DFT-r2SCAN run on CePbPd [P-62m] finished: nearest neighbours (Pd–Pb) = 2.89 Å, nearest neighbours (Ce–Pd) = 3.15 Å
r²SCAN+rVV10 run on HfK2Se3 [Cmcm] finished: nearest neighbours (Hf–Se) = 2.44 Å, nearest neighbours (K–Se) = 3.28 Å
DFT-r2SCAN run on Y3MgAg [Cmcm] finished: nearest neighbours (Y–Ag) = 3.17 Å, nearest neighbours (Y–Mg) = 3.19 Å
r²SCAN+rVV10 run on BaBi2Sn6 [C2/m] finished: nearest neighbours (Sn–Sn) = 2.96 Å, nearest neighbours (Sn–Bi) = 3.01 Å, nearest neighbours (Ba–Sn) = 3.54 Å
DFT-r2SCAN run on Ba2(OH)2BrCl [P3m1] finished: nearest neighbours (O–H) = 0.97 Å, nearest neighbours (Ba–O) = 2.66 Å, nearest neighbours (H–Cl) = 3.01 Å, nearest neighbours (H–Br) = 3.09 Å
DFT-r2SCAN run on Cr2Pd9Sc [P4/mmm] finished: nearest neighbours (Cr–Pd) = 2.74 Å, nearest neighbours (Pd–Pd) = 2.76 Å, nearest neighbours (Sc–Pd) = 2.77 Å
DFT-r2SCAN run on Al2CoFeIr2Zr2 [P-4m2] finished: nearest neighbours (Co–Al) = 2.69 Å, nearest neighbours (Fe–Al) = 2.69 Å, nearest neighbours (Ir–Al) = 2.69 Å, nearest neighbours (Zr–Fe) = 2.69 Å, nearest neighbours (Zr–Ir) = 2.69 Å
DFT-r2SCAN run on Cu4Ga2Y3 [C2/m] finished: nearest neighbours (Cu–Ga) = 2.47 Å, nearest neighbours (Y–Cu) = 2.88 Å